seifertite (SiO2) in Pbcn | DFT (r2SCAN) | density: 4.34 g/cm³ | energy above competing phases: 205 meV/atom | cohesive energy: 6.24 eV/atom; vs measured: density = 4.3 g/cm³ (seifertite); SiO2 (phase not stated): cohesive energy = 445.8 kcal/mol, or 6.444 eV per atom (crystalline)
Rb2Co3Ni6In6Sn5 in R-3m | r2SCAN+rVV10 | density: 7.31 g/cm³ | energy above competing phases: 70 meV/atom | cohesive energy: 3.77 eV/atom | states at Fermi level: 0.45 per eV per atom
Cs₄CoFe₄AlGe₆O₂₄ in P-1, triclinic | r2SCAN+U | density: 3.94 g/cm³ | energy above competing phases: 55 meV/atom
thorium tantalum vanadium nitride (Th₂TaVN₆) in P2₁/c, monoclinic | DFT (r2SCAN) | density: 10.49 g/cm³ | energy above competing phases: 47 meV/atom | cohesive energy: 6.88 eV/atom
strontium vanadium oxide (Sr₅V₃O₁₃) in P-6, hexagonal, NM calculation | r2SCAN+U | density: 4.05 g/cm³
silver magnesium nickel oxide (Ag₄MgNi₃O₈) in R-3m, rhombohedral | DFT (r2SCAN) | density: 6.94 g/cm³ | energy above competing phases: -22 meV/atom | cohesive energy: 4.14 eV/atom | states at Fermi level: 0.18 per eV per atom
yttrium molybdenum nitride (YMoN₂) in Pnma, orthorhombic | DFT (r2SCAN) | density: 7.36 g/cm³ | energy above competing phases: -57 meV/atom | cohesive energy: 6.14 eV/atom | states at Fermi level: 0.08 per eV per atom
AsO₂ in Pnma, orthorhombic | r2SCAN+rVV10 | density: 4.42 g/cm³ | energy above competing phases: -6 meV/atom | cohesive energy: 4.20 eV/atom
copper titanium niobium oxide (Cu₃TiNb₃O₁₁) in R-3c, rhombohedral | r2SCAN+U | density: 5.59 g/cm³ | energy above competing phases: 29 meV/atom
Nb2N3 in Fddd | DFT (r2SCAN) | density: 6.23 g/cm³ | energy above competing phases: 111 meV/atom | cohesive energy: 6.48 eV/atom | states at Fermi level: 0.30 per eV per atom
titanium cobalt gallium silicide (TiCoGa₄Si) in P4/mmm, tetragonal | DFT (r2SCAN) | density: 6.66 g/cm³ | energy above competing phases: 142 meV/atom | cohesive energy: 3.86 eV/atom | states at Fermi level: 0.44 per eV per atom
zirconium niobium carbide (Zr₃Nb₈C₇) in P-3m1, trigonal | DFT (r2SCAN) | density: 7.37 g/cm³ | energy above competing phases: 7 meV/atom | cohesive energy: 7.49 eV/atom | states at Fermi level: 0.24 per eV per atom
Cd₄Ta₃SbO₁₄ in R-3m, rhombohedral | DFT (r2SCAN) | density: 7.96 g/cm³ | energy above competing phases: -4 meV/atom | cohesive energy: 5.44 eV/atom
molybdenum zinc silicide (Mo₃ZnSi₅) in Fdd2, orthorhombic | DFT (r2SCAN) | density: 6.68 g/cm³ | energy above competing phases: 80 meV/atom | cohesive energy: 4.96 eV/atom | states at Fermi level: 0.37 per eV per atom
KNaTiGeO₅ in P1, triclinic | DFT (r2SCAN) | density: 2.70 g/cm³ | energy above competing phases: 100 meV/atom | cohesive energy: 5.08 eV/atom
Hg₆Al(BF₄)As₂Te₂F₄ in P3m1, trigonal | r2SCAN+rVV10 | density: 6.94 g/cm³ | energy above competing phases: 41 meV/atom | cohesive energy: 3.36 eV/atom
K₂BaGe₄B₁₄N₁₄ in P1, triclinic | DFT (r2SCAN) | density: 2.68 g/cm³ | energy above competing phases: 32 meV/atom | cohesive energy: 6.10 eV/atom
ytterbium scandium tantalum oxide (Yb₂ScTaO₆) in R3, rhombohedral | DFT (r2SCAN) | density: 8.85 g/cm³ | energy above competing phases: 43 meV/atom | cohesive energy: 6.76 eV/atom
Ti(SO₄)(OH)₂ in P-1, triclinic | DFT (r2SCAN) | density: 2.42 g/cm³ | cohesive energy: 4.78 eV/atom; vs measured: Ti(SO4)(OH)2 (orthorhombic): density = 2.71 g/cm³ (298 K)
molybdenum oxide (MoO₂) in I4/m, tetragonal | r2SCAN+U | density: 4.84 g/cm³ | energy above competing phases: 121 meV/atom; vs measured: MoO2 (tugarinovite, P21/c): density = 6.58 g/cm³ (calculated from X-ray cell)
tantalum telluride (TaTe₂) in Pnma, orthorhombic | r2SCAN+D4 | density: 8.93 g/cm³ | energy above competing phases: 22 meV/atom | states at Fermi level: 0.45 per eV per atom; vs measured: TaTe2 (monoclinic, C2/m): density = 9.4 g/cm³ (298 K)
Cs₂MgSi₄Te₈ in I-42m, tetragonal | DFT (r2SCAN) | density: 3.66 g/cm³ | energy above competing phases: 67 meV/atom | cohesive energy: 3.15 eV/atom
copper magnesium oxide (CuMg₄O₅) in C2/m, monoclinic | r2SCAN+U | density: 4.27 g/cm³ | energy above competing phases: 27 meV/atom
sodium platinum silicide (Na₂PtSi) in I4/mmm, tetragonal | r2SCAN+rVV10 | density: 3.35 g/cm³ | energy above competing phases: 493 meV/atom | cohesive energy: 3.25 eV/atom | states at Fermi level: 0.45 per eV per atom